First-principles data

[r2SCAN+rVV10] Ag2HgGeTe4 [I-42m]: ε′(633 nm) = 7.0, ε″(633 nm) = 6.4
[r2SCAN] Hf2FeGa [P4/mmm]: ε′(633 nm) = 12, ε″(633 nm) = 22
[r2SCAN] La2RuAuIn [P21/m]: ε′(633 nm) = -1.1, ε″(633 nm) = 23
[r2SCAN] Sr3Pt2Al9 [Immm]: ε′(633 nm) = -0.59, ε″(633 nm) = 17